DFT results

| formula | space group | system | method | remark | result |
|---|---|---|---|---|---|
| reaction Si3H8* → SiH3SiH2SiH2* + H* on Si-terminated IrSi(011) (axes b < a < c) precovered with 2.5 CH2CHCH2 per nm² | - | in-plane cell area 1.57 nm² | rev-vdW-DF2 | this method missed its lab check on clean surfaces' barriers; the saddle has no imaginary mode on a rigid slab; the layer rearranges into a higher form than its reference, and a lower one may exist; the saddle is mainly another motion than the bond's breaking; it binds differently on the clean surface; the clean surface's value is doubtful | change in transition-state energy from the clean surface, with both energies relative to the gas 0.69 eV |
| hexagonal TaB$_2$ (tantalum diboride) | P6/mmm, No. 191 | $\mathrm{O_{i}}$, most favorable site, O 2-fold coordinated to B, μ_O referenced to H$_2$O consumed and H$_2$ formed | RPBE on rescaled r2SCAN geometries | not checked against measurements; the real crystal is probably full of vacancies, unlike this ideal one | solution energy without ZPE correction 4.25 eV; ZPE-corrected solution energy (ZPE from r2SCAN) 4.09 eV |